Simulation summary

atomic Cl adsorbed on α-cristobalite SiO2(101) with 4.9 Si-H per nm², coverage 0.61 per nm², reacted: on 1 Si, H came loose from the slab, and in the surface 1 Si-H bond opened; r²SCAN+rVV10 (remark: not checked against measurements; other products may be lower); reactive adsorption energy relative to the gas-phase molecule (negative = exothermic): -1.00 eV
NO adsorbed on Si(111), with one CH3 on each top Si atom, coverage 0.87 per nm², reacted: split into N (on Si) and O (on Si), 1 N-O bond opened; HSE06-D3//r²SCAN+rVV10 (remark: not checked against measurements; other products may be lower); reactive adsorption energy relative to the gas-phase molecule (negative = exothermic): -3.94 eV